Ga₂₇As₂₅N₂ (#1) was studied in r2SCAN, averaged at 300 K, over all directions, where its average hole effective mass equals 0.34 m0. the strontium chromium rhenium oxide SrCrReO₆ (#149) (temperature: 300) was studied in DFT-HSE06 (remark: without scattering by spins), where its largest principal value of the lattice thermal conductivity tensor at room temperature (HSE06, phonon BTE) equals 5.31 W/m-K, its isotopically pure mean κL at room temperature (HSE06, BTE) equals 4.63 W/m-K, its HSE06 lattice thermal conductivity in the a direction at room temperature from the phonon BTE equals 5.31 W/m-K, its lattice thermal conductivity along the b axis at room temperature from the Boltzmann transport equation with HSE06 equals 5.31 W/m-K and its HSE06 κph(300 K) along the crystallographic c axis from the Peierls–Boltzmann equation equals 3.23 W/m-K. Within r2SCAN, from the optical spectrum, the palladium selenide Pd₄Se (#114) is found to have a free-carrier plasma energy of 2.61 eV. the magnesium cadmium zinc selenide MgCdZn₂Se₄ (#121) was studied in DD-RSH-CAM with spin-orbit coupling, where its calculated energy gap equals 3.0 eV. Within DFT-r2SCAN, RbAlSiO4 (Pna21) is found to have a magnetic moment per atom of 0.0 μ_B/atom. Within DFT-r2SCAN, YPd2O4 (I41/a) is found to have a mean atomic volume of 12 A^3/atom. Within DFT-r2SCAN, the sodium palladium plutonium oxide NaPd₆PuO₈ (#200) is found to have a mean atomic volume of 12 A^3/atom. SnGeO4 (I41md) was studied in DFT-HSE06, where its calculated energy gap equals 3.1 eV. Within r2SCAN0, the barium lutetium oxide Ba₃Lu₄O₉ (#146) is found to have an E_f of -3.5 eV per atom. ordered InSb₀.₂₅As₀.₇₅ (#215) (temperature: 300) was studied in DFT-HSE06, where its largest principal value of the lattice thermal conductivity tensor at room temperature (HSE06, phonon BTE) equals 17.09 W/m-K, its isotopically pure mean κL at room temperature (HSE06, BTE) equals 17.13 W/m-K, its 4-phonon scattering normalised by total scattering for heat-transporting modes at room temperature (phonon Boltzmann equation, HSE06 hybrid DFT) equals 16.4 %, its HSE06 BTE mean free path Λ50 at 50% thermal conductivity accumulation at room temperature equals 317.8 nm, its HSE06 lattice thermal conductivity in the a direction at room temperature from the phonon BTE equals 17.09 W/m-K and its lattice thermal conductivity along the b axis at room temperature from the Boltzmann transport equation with HSE06 equals 17.09 W/m-K. Within DFT-r2SCAN, the copper indium aluminum sulfide CuInAl₄S₈ (#160) is found to have an incompressibility of 92 GPa. Within DFT-r2SCAN, the Y-Fe-Al compound YFe₄Al₈ (#139) is found to have an E_f of -0.4 eV per atom. MgCdSe2 (P-4m2) was studied in derived from AMSET without the carriers' screening of phonons (r2SCAN's bands fitted to HSE06's, with spin-orbit coupling), and from the phonons' Boltzmann equation (r2SCAN), where its maximum n-type thermoelectric figure of merit at 600 K (κL scaled from 300 K) equals 0.058. The (31-3) surface plane of Mg-In compound Mg₇In₅ (#12) was studied in DFT-r2SCAN, where its specific surface energy equals 0.5 J m-2. Ag₂GaBTe₄ (#82) was studied in r2SCAN's bands fitted to HSE06's (with spin-orbit coupling), where its energy gap Eg of the band structure used, at the HSE06+SOC level equals 1.43 eV. kesterite Cu2ZnGeS4 (I-4) was studied in phonons at Γ and the response to a field (r2SCAN+rVV10), where its total (electronic + ionic) dielectric constant passed to AMSET equals 10.3 and its polar phonon effective energy ħω_eff equals 39 meV. the barium strontium titanium oxide BaSr₃Ti₄O₁₂ (#123) was studied in r2SCAN with the gap of HSE06, with independent particles, where its 633 nm k value of the film equals 0.00 and its film refractive index at 633 nm equals 2.32. Within DFT-r2SCAN, the (11-20) surface of Sc3Pd2In3 (P-62m) is found to have a specific surface energy of 1.3 J m-2. Within DFT-r2SCAN, Al₂S₃ (dialuminum trisulfide) (#164) is found to have a r2SCAN λep at 0.1 e⁻/atom doping of 0.28, an Allen-Dynes logarithmic average frequency ωln for n-type doping of 0.1 carriers per atom, calculated with r2SCAN of 22.0 meV, an anisotropic Tc at a doping of 0.1 electrons per atom (r2SCAN) of 0.0 K and a Tc at 0.1 e/atom electron doping (r2SCAN) of 0.0 K. Within r2SCANh, of the electrons alone, at long wavelengths, Zn5SeS4 (I-4m2) is found to have an optical birefringence of 0.001 and a RI of 2.311. When Cu2MgSiS4 (orthorhombic, Pmn21) is measured, the band gap is 3.2 eV. Within DFT-HSE06, Cu₂MgSiS₄ (#121) is found to have a calculated smallest valence-to-conduction band separation at the same k-point of 2.98 eV. Within DFT-r2SCAN, BiRe2O6 (C2/c) is found to have a spectral width of the hyperbolic region of 0.25 eV, a C* of 11, a CIELAB L* of 53, an a* of 11, a color coordinate b* of 0.0 and a minimum plasma frequency over polarization directions of 0.75 eV. When CaF2 (Fm-3m) is measured, the linear thermal expansion coefficient is 19.5 10⁻⁶/K and the Grüneisen parameter is 1.68 (fluorite, thermodynamic, from thermal expansion, compressibility and specific heat). α-calcium difluoride was studied in r2SCAN, quasi-harmonic to first order, where its αV/3 at room temperature (r2SCAN) equals 18.4 ppm/K, its average Grüneisen parameter at room temperature (r2SCAN) equals 1.77 and its isochoric temperature derivative of pressure at room temperature from r2SCAN equals 4.75 MPa/K. Within r2SCAN+rVV10, tetradymite-type Hf₂PTe₂ (#166) is found to have a mean atomic volume of 25 A^3/atom.